Computed values

Calculations on Sn2Co (I4/mcm, No. 140) with PBEsol yield a density of states within about 0.2 eV of the Fermi level of 0.498 states/eV per atom, a Drude plasma energy (mean over directions) of 4.537 eV, a Drude plasma energy (in the basal plane) of 4.898 eV, a Drude plasma energy (along c) of 3.711 eV, a resistivity times mean free path, ρλ (mean over directions) of 13.89 10⁻¹⁶ Ω m² and a resistivity times mean free path, ρλ (in the basal plane) of 12.09 10⁻¹⁶ Ω m².